Calculated properties

- reduced-density amorphous InGaZnO₄ (ρ = 5.53 g cm⁻³), In atom (bonded to 6 O; 3.78 Å from the defect) at interstitial H (charge -1; as H on metal; nearest metals Ga at 1.6 Å, In at 2.5 Å, In at 2.5 Å, Zn at 2.6 Å and Ga at 2.6 Å): LAK on r2SCAN geometries (remark: such values missed their lab check, which had only other elements; a learned potential made the glass; usually not the lowest form at this charge) quadrupole coupling C_Q of ¹¹⁵In 207 MHz
- α-cristobalite SiO2(101) with 4.9 single silanols per nm², Si atom (in C6H16NSi; bonded to N and 2 C, and to O of the surface) of the adsorbed product of the step O-H* + SiMe3(NEt2) → O-SiMe2(NEt2)* + CH4, coverage 0.61 per nm²: HSE06 ΔSCF on r2SCAN+rVV10 geometries (remark: not checked against measurements; the product may have lower forms) core-level Si 2p3/2 binding-energy shift (relative to Si bonded to N and 3 C in gaseous SiMe3(NEt2)) 1.18 eV